trigonal aluminum monotelluride (AlTe) (P-3m1, trigonal) / r2SCAN+rVV10 / volume per atom: 31.4 Å³/atom
tetragonal Ga2SiSe (I-42d, tetragonal) / the study of doping limits (r2SCAN, against HSE06's band edges) / E_C − E_F at the n-type doping limit: 0.487 eV / E_pin(p-type) − E_VBM: 0.34 eV
Hf2Ni3Si4 (Cmce), (110) surface, no spin / DFT (r2SCAN) / γ_surf: 2.05 J/m2
tetragonal HfNi4P2 (hafnium nickel phosphide) (P42/mnm, tetragonal) / DFT (r2SCAN) / E_f: -0.80 eV/atom
Cs3FeO3 (P21/c) / hybrid DFT (HSE06) / theoretical E_g (direct): 3.33 eV / volumetric mass density: 4.93 g/cm3 / formation energy ΔE_cp relative to the most competing phases: -6 meV/atom
tetragonal CdIn2GeAs4 (I-42m, tetragonal) / r2SCAN+rVV10 / shear modulus μ: 30 GPa / E-modulus: 77 GPa
Cs2Te3 (Cmc21) / r2SCAN+rVV10 / volumetric mass density: 4.81 g/cm3 / formation energy ΔE_cp relative to the most competing phases: -16 meV/atom / crystal binding energy relative to isolated atoms: 2.72 eV/atom
Ag3TeS (P-1) / DFT (r2SCAN) / E_f: -0.05 eV/atom
orthorhombic CeNiRu2B2 (cerium nickel ruthenium boride) (Cmmm, orthorhombic) / DFT (r2SCAN) / volume per atom: 12.5 Å³/atom
trigonal CaMn2F6 (calcium manganese fluoride) (P-31m, trigonal) / DFT (r2SCAN) / theoretical bandgap energy: 2.93 eV
triclinic LiMnSi2O6 (P-1, triclinic) / r2SCAN+U / magnetic moment per atom: 0.00 Bohr magnetons per atom
orthorhombic HfTiSb (hafnium titanium antimonide) (Pnma, orthorhombic), (101) face / DFT (r2SCAN) / WF: 3.81 eV